{"formula": "MoO2(CH3)Br on Mo(321)", "xc": "RPBE//rev-vdW-DF2", "remark": "the same calculation in rev-vdW-DF2 missed its lab check; some starts fell apart, so it may be short-lived", "formation energy w.r.t. Mo(s) + HBr(g) + CH4(g) + H2O(g) + H2(g) [eV]": -2.90}
{"formula": "O_i defect in amorphous In-Ga-Zn oxide, cation ratio In:Ga:Zn = 1:1:2", "case": "at a site where it rests at charge 0 as a peroxide ion, with O bonded to Zn at 1.98 Å, In at 2.30 Å, In at 2.33 Å, and O bonded to Zn at 2.05 Å, Zn at 2.30 Å, Fermi level at the conduction band minimum, against ½O2", "xc": "HISS", "remark": "a learned potential made the glass; not checked against measurements, and a related check on crystals missed; a single hole may be bound too weakly; one site in one model", "formation energy in charge state -1 [eV]": -0.34}
{"formula": "Rh(CH2CCH2) adsorbed on RhSi(011) (MnP type, b < a < c setting) with Si termination", "xc": "optB88-vdW//rev-vdW-DF2", "remark": "the same calculation in rev-vdW-DF2 missed its lab check", "formation energy E_f with respect to solid rhodium and gaseous CH4 and H2 [eV]": 3.02}
{"formula": "Mo(NH)(PF3)4 on Mo/N-terminated β-Mo2N(001)", "xc": "r2SCAN+rVV10//rev-vdW-DF2", "remark": "the same calculation in rev-vdW-DF2 missed its lab check; some starts fell apart, so it may be short-lived", "formation energy w.r.t. Mo(s) + HF(g) + PH3(g) + NH3(g) + H2(g) [eV]": -11.31}
{"formula": "interstitial F in amorphous In-Ga-Zn oxide (In:Ga:Zn = 1:3:6)", "case": "at a site where it rests at charge -1 as a fluoride ion, with F bonded to Ga at 1.91 Å, Ga at 2.02 Å, Fermi level at the conduction band minimum, against ½F2", "xc": "DD-PBE0", "remark": "a learned potential made the glass; not checked against measurements; one site in one model", "formation energy in charge state -1 [eV]": -3.91}
{"formula": "SiF(CH3)2 on Ir(111)", "xc": "rev-vdW-DF2", "remark": "this method missed its lab check", "reaction energy of formation from gaseous CH4, SiH4, HF and H2 [eV]": -2.21}
{"formula": "CH2CH/CoSi(100) with mixed Co/Si termination", "xc": "rev-vdW-DF2", "remark": "this method missed its lab check", "ΔE_f [CH4(g)/H2(g) reference] [eV]": 1.40}
{"formula": "SiN/Al3Ti(110) (Al-terminated)", "xc": "optB88-vdW//rev-vdW-DF2", "remark": "the same calculation in rev-vdW-DF2 missed its lab check", "formation energy E_f with respect to gaseous NH3, SiH4 and H2 [eV]": -0.86}
{"formula": "ring-C5 adsorbed on Ru(10-15)", "case": "ring-C5: a ring of bare carbon atoms", "xc": "rev-vdW-DF2", "remark": "this method missed its lab check", "ΔE_f [CH4(g)/H2(g) reference] [eV]": 8.52}
{"formula": "H2O/2OH defect from one additional water molecule in reduced-density a-InGaZnO4 (4.75 g/cm³)", "case": "at a site beside a void where it rests at charge 0 as two hydroxyls, with O bonded to Zn at 2.08 Å, Zn at 2.13 Å, Zn at 2.16 Å, and O bonded to Zn at 1.99 Å, In at 2.12 Å, Fermi level at the conduction band minimum, against water vapour", "xc": "r2SCAN meta-GGA", "remark": "a learned potential made the glass; not checked against measurements, and a related check on crystals missed; without dispersion; one site in one model", "formation energy in charge state 0 [eV]": -2.38}
{"formula": "BC adsorbed on Ru/Si-terminated CsCl-type RuSi(110)", "xc": "r2SCAN+rVV10//rev-vdW-DF2", "remark": "the same calculation in rev-vdW-DF2 missed its lab check; the surface itself rearranges", "formation energy E_f with respect to gaseous BH3, CH4 and H2 [eV]": 1.54}
{"formula": "water impurity in amorphous Ga2O3 (one extra H2O, in molecular form or as two OH groups)", "case": "at a site beside a void where it rests at charge 0 as two hydroxyls, with O bonded to Ga at 1.90 Å, Ga at 1.97 Å, and O bonded to Ga at 1.91 Å, Ga at 2.02 Å, Fermi level at the conduction band minimum, against water vapour", "xc": "DD-PBE0", "remark": "a learned potential made the glass; not checked against measurements, and a related check on crystals missed; without dispersion; one site in one model", "formation energy in charge state 0 [eV]": -0.58}
{"formula": "adsorbed CH on the Mo–Si-terminated t-MoSi2(110) surface (t = tetragonal)", "xc": "rev-vdW-DF2", "remark": "this method missed its lab check", "ΔE_f [CH4(g)/H2(g) reference] [eV]": 0.30}
{"formula": "interstitial hydrogen near the interface between amorphous Al2O3 and the underlying amorphous InGa3Zn2O8", "case": "distance to interface 2 = 4.1 Å, in a-Al2O3, CN(O) = 1 at q = +1, CN(Al) = 2 at q = -1, E_F - E_VBM(a-InGa3Zn2O8) = 0, μ referenced to H2 molecules", "xc": "r2SCAN meta-GGA", "remark": "one site in one model; not checked against measurements", "defect formation energy in charge state +1 [eV]": -1.93}
{"formula": "an O vacancy near the interface of HfO2 on Si(001)", "case": "1.0 Å into the amorphous HfO2 from interface 2, the lower (001) face of Si against HfO2, at a site bonded to 1 Hf + 1 Si, Fermi level at the VBM of Si, against O2 molecules", "xc": "r2SCAN meta-GGA", "remark": "one site in one model; not checked against measurements", "defect formation energy in charge state +1 [eV]": 5.45, "defect formation energy in charge state 0 [eV]": 5.28}
{"formula": "BN adsorbed on Al/Ni-terminated NiAl(110)", "xc": "rev-vdW-DF2", "remark": "this method missed its lab check", "formation energy E_f with respect to gaseous BH3, NH3 and H2 [eV]": -0.65}
{"formula": "PO/CoAl(110) with mixed Al/Co termination", "xc": "RPBE//rev-vdW-DF2", "remark": "the same calculation in rev-vdW-DF2 missed its lab check", "formation energy E_f with respect to gaseous H2O, PH3 and H2 [eV]": -1.30}
{"formula": "CH2C(CH)N/TaSi2(10-12) (Si-terminated)", "xc": "optB88-vdW//rev-vdW-DF2", "remark": "the same calculation in rev-vdW-DF2 missed its lab check", "formation energy E_f with respect to gaseous CH4, NH3 and H2 [eV]": 2.80}
{"formula": "Al(Me-amd)Cl adsorbed on Al/Rh-terminated RhAl(110)", "case": "Me-amd: N,N'-dimethylacetamidinate", "xc": "RPBE//rev-vdW-DF2", "remark": "the same calculation in rev-vdW-DF2 missed its lab check", "formation energy w.r.t. Al(s) + CH4(g) + NH3(g) + HCl(g) + H2(g) [eV]": 2.51}
{"formula": "Ta(CH3NCH2)/Al3Ta(110) (Al-terminated)", "xc": "r2SCAN+rVV10//rev-vdW-DF2", "remark": "the same calculation in rev-vdW-DF2 missed its lab check", "formation energy ΔE_f with respect to solid tantalum and gaseous CH4, NH3 and H2 [eV]": 2.99}
{"formula": "NH2NH adsorbed on Ni(111)", "xc": "rev-vdW-DF2", "remark": "this method missed its lab check", "ΔE_f [NH3(g)/H2(g) reference] [eV]": 0.64}
{"formula": "SiCl2F/NiSi2(111) (Si-terminated)", "xc": "r2SCAN+rVV10//rev-vdW-DF2", "remark": "the same calculation in rev-vdW-DF2 missed its lab check", "reaction energy of formation from gaseous HF, SiH4, HCl and H2 [eV]": -3.89}
{"formula": "O-site N in amorphous Ga-Zn mixed oxide ([Ga]:[Zn] = 1:1)", "case": "in place of an O atom that was bonded to Ga at 1.84 and 1.86 Å and Zn at 1.94 Å, Fermi level at the bottom of the conduction band, with 1/2 N2 and 1/2 O2 as references", "xc": "HSE06 (relaxed in HSE06)", "remark": "a learned potential made the glass; not checked against measurements, and a related check on crystals missed; one site in one model", "formation energy in charge state +1 [eV]": 5.96, "formation energy in charge state 0 [eV]": 4.53, "formation energy in charge state -1 [eV]": 3.72}
{"formula": "CHCHO adsorbed on Rh(211)", "xc": "r2SCAN+rVV10//rev-vdW-DF2", "remark": "the same calculation in rev-vdW-DF2 missed its lab check; the slab's lower magnetic state isn't used", "formation energy E_f with respect to gaseous CH4, H2O and H2 [eV]": 2.16}
{"formula": "CH2C(N)NH/NiSi(111) with mixed Ni/Si termination", "xc": "RPBE//rev-vdW-DF2", "remark": "the same calculation in rev-vdW-DF2 missed its lab check", "formation energy E_f with respect to gaseous CH4, NH3 and H2 [eV]": 2.88}
{"formula": "SiCl adsorbed on Co(0001)", "xc": "r2SCAN+rVV10//rev-vdW-DF2", "remark": "the same calculation in rev-vdW-DF2 missed its lab check; some starts fell apart, so it may be short-lived", "formation energy E_f with respect to gaseous SiH4, HCl and H2 [eV]": -1.75}
{"formula": "Ir(cyclo[CCH2CH2CHCHCH2CH2CH])(EtCp) adsorbed on Si-terminated IrSi(011) (axes b < a < c)", "xc": "RPBE//rev-vdW-DF2", "remark": "the same calculation in rev-vdW-DF2 missed its lab check", "formation energy E_f with respect to solid iridium and gaseous CH4 and H2 [eV]": 18.36}
{"formula": "CH3O/NbSi2(10-12) (Si-terminated)", "xc": "optB88-vdW//rev-vdW-DF2", "remark": "the same calculation in rev-vdW-DF2 missed its lab check", "formation energy E_f with respect to gaseous CH4, H2O and H2 [eV]": -0.37}
{"formula": "Cl interstitial in an amorphous Ga-Zn mixed oxide (Ga:Zn = 1:2 by moles of metal)", "case": "at a site where it rests at charge -1 as a chloride ion, with Cl bonded to Zn at 2.23 Å, Zn at 2.55 Å, Zn at 2.76 Å, Zn at 2.85 Å, Fermi level at the conduction band minimum, against ½Cl2", "xc": "HSE06 hybrid DFT", "remark": "a learned potential made the glass; not checked against measurements; one site in one model", "formation energy in charge state -1 [eV]": -0.45}
{"formula": "N on O's site in amorphous In-Ga-Zn oxide (In:Ga:Zn = 3:2:1)", "case": "at an O site originally bonded to Zn at 2.01 Å, In at 2.04 Å, In at 2.10 Å, Fermi level at the conduction band minimum, against ½N2 and ½O2", "xc": "HSE06 (relaxed in HSE06)", "remark": "a learned potential made the glass; not checked against measurements, and a related check on crystals missed; one site in one model", "formation energy in charge state +1 [eV]": 5.18, "formation energy in charge state 0 [eV]": 4.56, "formation energy in charge state -1 [eV]": 3.56}
{"formula": "near-interface O vacancy in SiO2/Si(001)", "case": "depth 3.9 Å from interface 2 into amorphous SiO2, site bonded to 2 Si, E_F at VBM(Si), relative to gas-phase O2 molecules", "xc": "r2SCAN meta-GGA", "remark": "one site in one model; not checked against measurements", "defect formation energy in charge state 0 [eV]": 5.63}
{"formula": "C at an interstitial site near the interface between (1-100)-oriented 4H-SiC and its SiO2 overlayer", "case": "0.9 Å into the 4H-SiC from interface 1, bonded to 3 C at charge +2, bonded to 3 C + 1 Si at charge -4, Fermi level at the VBM of 4H-SiC, against graphite", "xc": "HSE06 hybrid DFT", "remark": "one site in one model; includes a wider rearrangement of the stack; the defect moves or rebonds away from this site; not converged with the cell's size; an unsure charge correction; not checked against measurements", "defect formation energy in charge state -2 [eV]": 7.82, "defect formation energy in charge state -3 [eV]": 10.54, "defect formation energy in charge state -4 [eV]": 13.69}